First-principles data

crystal & symmetry & functional & lowest optical phonon at the zone centre (negative if imaginary) [cm⁻¹] \\
\hline
Ag2CuSn & Pmn21 & PET-OMat-S (machine-learned potential) & 54.60 \\
AlIn₄P₄Sb & Cm, No. 8 & MACE-MPA-0 (machine-learned potential) & 46.96 \\